When Pt6Cu8SnPb [P-1] is calculated with HSE06 (remark: doubtful: it includes the strain energy of another functional's geometry), the mixing energy relative to Pt$_{3}$Cu$_{4}$Sn and Pt$_{3}$Cu$_{4}$Pb in the C2/m structure is 1.066 meV/atom.